{"formula": "Ba2TlNbO6 (barium thallium niobium oxide)", "sg": "R-3, no. 148", "case": "+1.6% uniaxial strain along [0001]", "xc": "HSE06", "mean atomic volume [Å3/atom]": 14.9}